With r²SCAN, we obtain for the (11$\bar{2}$0) BeGeAs$_2$ surface (R3m, no. 160) (7.6 Å film) (remark: doubtful: it includes the strain energy of another functional's geometry) a surface energy γ of 0.8 J m⁻².
With RPBE, we obtain for a neutral Si vacancy (site 2 of 2) in GeSi5N8 (I-4) (28-atom cell) a cell spin magnetic moment of 4 Bohr magnetons and a highest spin moment of any atom of 0.548 Bohr magnetons.
With GGA-PBEsol, we obtain for vacancy-ordered double perovskite SnCs$_2$I$_6$ (remark: doubtful: it includes the strain energy of another functional's geometry) a ΔH$_f$ of -1.1 eV/atom.
With GGA-PBEsol, we obtain for Si$_4$SnGe$_3$ (P$\bar{4}$3m, no. 215) a largest normal-mode wavenumber at the simulation cell's Brillouin-zone center of 389.2 cm⁻¹ and a ΔE$_{mix}$ vs. F$\bar{4}$3m SiSn and F$\bar{4}$3m SiGe of 28.41 meV per atom.
Calculations on NbFeBa$_2$O$_6$ (Pmm2, no. 25) with GGA-PBE (remark: not the ground state) yield a mean density of states in a window of roughly ±0.4 eV centred on E$_F$ of 0.201 states/eV per atom, a spin polarization near E$_F$ of -47.42 % and a highest spin moment of any atom of 3.454 Bohr magnetons.
Calculations on the (010) surface of WIrO4 (Cmmm) (10.1 Å film) with GGA-PBE yield a theoretical band gap E$_g$ of 0.0 eV.
Calculations on TiCrCN (P4/mmm, no. 123) with DFT-LDA (remark: not the ground state) yield a mean density of states in a window of roughly ±0.2 eV centred on E$_F$ of 0.786 states/eV per atom, a mean magnitude of the group velocity on the Fermi surface of 3.045 10⁵ m/s, a spin polarization near E$_F$ of 44.60 % and a highest spin moment of any atom of 1.292 Bohr magnetons.
With PBE+D3(BJ), we obtain for a neutral Pb vacancy (next to 3 Br and 3 I) in Pb2SnBr2I4 (P3m1) (36-atom cell, from the pure elements) a defect formation energy of 3.8 eV.
With r²SCAN, we obtain for a La substitutional on Th in Sc$_3$ThAs$_4$ (Pm$\bar{3}$m, no. 221) (1 in 4) a mean density of states in a window of roughly ±0.4 eV centred on E$_F$ of 0.248 states/eV per atom.
Calculations on a neutral Ge-on-Sn antisite in SnGeO4 (Cmmm) (24-atom cell, from the pure elements) with DFT-LDA (remark: doubtful: it includes the strain energy of another functional's geometry) yield a defect formation energy of 0.0 eV.
Calculations on the (11$\bar{2}$0) PdTeSe surface (P3m1, no. 156) (7.8 Å film) with GGA-PBEsol yield an average nearest-neighbor distance of 2.553 angstrom, a vertical distance between the film's topmost and bottommost nuclei of 6.214 angstrom and a shortest interatomic distance of 2.501 angstrom.
With GGA-PBE, we obtain for the (11-20) surface of InBP2 (P3m1) (5.4 Å film) a mean density of states in a window of roughly ±0.2 eV centred on E$_F$ of 0.305 states/eV per atom.
Calculations on In$_3$As$_2$Sb (I$\bar{4}$m2, no. 119) with PET-OMat-S (machine-learned potential) yield a ΔH$_f$ of -0.2 eV/atom.
Calculations on AlGaYN$_3$ (Cm, no. 8) with SevenNet-0 (machine-learned potential) yield a ΔH$_f$ of -1.0 eV/atom.
Calculations on an In substitutional on Si in PtTiSi (Pnma, no. 62) (1 in 8) with GGA-PBEsol yield a lattice parameter a of 6.333 angstrom, a b of 3.822 angstrom, a c of 7.413 angstrom, a ⟨d⟩ from the doped site to its 9 NNs of 2.709 angstrom and a per-atom volume change ΔV/V$_0$ of 2.827 %.
With rev-vdW-DF2, we obtain for the (0001) Ag surface (R$\bar{3}$m, no. 166) (7.3 Å film) a surface energy γ of 1.0 J m⁻². When Ag (Fm-3m) is measured, the mean surface energy is 1.14 J/m².
With GGA-PBE, we obtain for elpasolite GaKRb$_2$F$_6$ a lattice parameter a of 8.974 angstrom. When GaKRb2F6 (Fm-3m) is measured, a = 8.807 Å (cubic Fm-3m).
Calculations on a Cd substitutional on Ag (next to 6 Ag and 6 In) in InAg (Pm, no. 6) (20% Cd) with r²SCAN yield a lattice parameter a of 6.287 angstrom, a b of 4.542 angstrom, a c of 8.422 angstrom, a ⟨d⟩ from the doped site to its 12 NNs of 3.154 angstrom and a per-atom volume change ΔV/V$_0$ of 4.145 %.
With GGA-PBE, we obtain for a neutral Mo-site vacancy in MoCaBa$_2$O$_6$ (I4/m, no. 87) (40-atom cell, from the pure elements) a defect formation energy of 17.1 eV.
With GGA-PBEsol, we obtain for ZnSnTe2 (P4/mmm) a crystal density of 6.751 g/cc, an average nearest-neighbor distance of 2.994 angstrom, a mean Sn–neighbor distance (6 nearest neighbors) of 3.001 angstrom and a mean Zn–neighbor distance (6 nearest neighbors) of 3.001 angstrom.
With GGA-PBEsol, we obtain for the (100) tetragonal ZrO$_2$ surface (8.9 Å film) an IP of 5.2 eV.
Calculations on a sheet of WSSe (P$\bar{3}$m1, no. 164) (1 layer) with r²SCAN+D3(BJ) yield an average nearest-neighbor distance of 2.451 angstrom, a thickness d from the bottommost to the topmost atom of 3.228 angstrom and a lattice parameter a of 3.236 angstrom.
Calculations on a sheet of SnTaSe$_4$ (P2/m, no. 10) (1 layer) with PBE+D3(BJ) yield an average nearest-neighbor distance of 2.625 angstrom, a thickness d from the bottommost to the topmost atom of 3.145 angstrom, a lattice parameter a of 3.646 angstrom and a b of 6.747 angstrom.
With PET-OMat-S (machine-learned potential), we obtain for YInAl10N12 (P-1) a mean atomic volume of 9 A^3/atom.
Calculations on a sheet of In$_2$SeS (P3m1, no. 156) (4 layers) with HSE (remark: doubtful) yield an IP of 6.2 eV.
With MACE-MPA-0 (machine-learned potential), we obtain for the (100) ScLaTe surface (P4/nmm, no. 129) (4.4 Å film) a surface energy γ of 0.8 J m⁻².
With GGA-PBE, we obtain for Sn$_4$Ge$_3$ (C2/m, no. 12) a shortest interatomic distance of 2.861 angstrom.
With r²SCAN, we obtain for the (11$\bar{2}$0) SnPb$_4$Te$_5$ surface (R$\bar{3}$m, no. 166) (4.5 Å film) an IP of 4.8 eV.
Calculations on a sheet of ZrHfSe$_4$ (C2/m, no. 12) (2 layers) with PBE+D3(BJ) yield a cleaving energy of 0.5 J m⁻².
With GGA-PBE, we obtain for SiCO$_4$ (Cc, no. 9) a lattice parameter a of 10.15 angstrom, a b of 7.281 angstrom, a c of 4.411 angstrom, a crystal density of 2.309 g/cc, an average nearest-neighbor distance of 1.457 angstrom and a lattice angle β of the conventional cell of 113.3 °.
With r²SCAN, we obtain for the (001) InI surface (Cmcm, no. 63) (4.7 Å film) an average nearest-neighbor distance of 3.158 angstrom, a vertical distance between the film's topmost and bottommost nuclei of 2.620 angstrom and a shortest interatomic distance of 3.158 angstrom.
Calculations on a neutral native Li interstitial in Nb$_2$LiNaO$_6$ (R3, no. 146) (40-atom cell, from the pure elements) with GGA-PBE yield a defect formation energy of -0.5 eV.